Simulation summary

crystal; space group; functional; volume [Å³ per atom]
Mn2TiSi; I4/mmm; DFT (r2SCAN); 12.0
La₄NiZr₂N₇; Immm, no. 71; DFT (r2SCAN); 16.6